HSE06 on r2SCAN geometries run on amorphous Ga-Zn oxide (Ga:Zn = 1:5), O atom (bonded to 1 Ga and 2 Zn; 2.84 Å from the defect) at interstitial H (charge -1; as H on metal; nearest metals Ga at 1.6 Å, Zn at 2.0 Å, Zn at 2.8 Å, Zn at 2.9 Å and Zn at 3.1 Å) (remark: such values missed their lab check; a learned potential made the glass; usually not the lowest form at this charge; includes a lasting rearrangement of the glass) finished: C_Q (e²qQ/h) of ¹⁷O = 3.40 MHz
ωB97M-V//ωB97X-D3(BJ) run on gaseous Hf(MeCp)(NMe2)3, name: tris(dimethylamido)(methylcyclopentadienyl)hafnium finished: contribution of nitrogen 2p atomic orbitals to the molecular orbital that loses an electron on vertical ionization = 70 %, contribution of hydrogen 1s atomic orbitals to the molecular orbital that loses an electron on vertical ionization = 16 %, contribution of carbon 2p atomic orbitals to the molecular orbital that loses an electron on vertical ionization = 9 %, root-mean-square radius of the orbital emptied on vertical ionisation = 2.1 Å
transition-state theory on HSE06-D3(BJ)//r2SCAN+rVV10 run on amorphous SiO2 surface with an OH density of 4.1 nm⁻², reaction O-H* + Ru(EtCp)(dmpd) → O-Ru(EtCp)* + Hdmpd (Ru(EtCp)(dmpd) = (2,4-dimethylpentadienyl)(ethylcyclopentadienyl)ruthenium) at a full inhibitor layer of trimethoxy(propyl)silane (bound by Si(nPr)(OMe)3 + H* → SiC5H13O2* + CH4O; 2.8 per nm²), 1.45 nm² cell, gas at 10 Pa (remark: not checked against measurements; from a constrained structure, not a true saddle; one patch of a glass that a learned potential made; the final products' energy is unknown; the slab has a lower form; with estimated vibrations) finished: log10 of the site-normalized net reaction rate in s⁻¹ at 150 °C, with competing channels neglected = -46.1, log10 of the site-normalized net reaction rate in s⁻¹ at 250 °C, with competing channels neglected = -37.6, log10 of the site-normalized net reaction rate in s⁻¹ at 350 °C, with competing channels neglected = -31.8
rev-vdW-DF2 run on substitutional Pt at a lattice site 4.6 Å below the stepped Ir(211) surface finished: vertical position of Pt above the clean surface's outermost atoms = -4.59 Å, Pt offset from the lattice site = 0.01 Å, d_min(Pt–Ir) = 2.73 Å, Bader charge on Pt = -0.15 e, max. host atom displacement = 0.02 Å
r2SCAN + transition-state theory run on hydrogen interstitial defect in a-Ga-Zn-O, Ga/Zn = 2/1, mean over samples (remark: a learned potential made the glass; the activation energy is too high, to judge by measurements) finished: diffusion activation energy of the defect (charge state +1, 100–400 °C) = 1.19 eV
PBEsol on rescaled r2SCAN geometries run on CoSi2 [Fm-3m], free-standing 0.38 nm thick (110) film, 2 atomic layers, 300 K, current along [001] (remark: not checked against measurements) finished: ballistic conductance divided by width (G_b/W) = 2.99 G₀/nm, Sharvin conductance per unit cross section G_Sh/A = 0.616 ×10¹⁵ S/m², area-normalized ballistic conductance relative to bulk = 0.765, σ/σ_bulk in the constant relaxation time approximation with τ = τ_bulk = 0.375
RPBE//rev-vdW-DF2 run on adsorbed layer of F atoms on Rh(111), 1.01 nm² cell (remark: at best metastable in rev-vdW-DF2; may be far too high, as forms that rebuild the surface were set aside) finished: average formation energy per adsorbate with respect to F2 gas, 19.9 adsorbates/nm² = -1.03 eV
PBE0-D3(BJ)/SMD//B3LYP-D4 run on F⁻-promoted aqueous Si-Si hydrolysis in Si(OH)3-SiH3 (Si cluster model), 3 further explicit waters, etchant at 1 mol/L, associative path (remark: this method missed its lab check) finished: Gibbs free energy of the reactant complex relative to the separated reactants at 25 °C = 2.0 kJ/mol, first transition-state free energy referenced to the reactants at infinite separation (silicon–oxygen bond formation, 25 °C) = 62.0 kJ/mol, relative Gibbs energy of intermediate 1 (adduct, 25 °C, separated reactants = 0) = 59.3 kJ/mol, ΔG‡ measured from the separated reactants at 25 °C (TS2: Si–Si scission and H transfer) = 71.7 kJ/mol, Gibbs free energy of the second intermediate (bond cleaved, new group on the central atom) relative to the separated reactants at 25 °C = 35.4 kJ/mol, ΔG‡ of TS3 (step with 3 H transfers) with respect to the separated reactants at 25 °C = 32.9 kJ/mol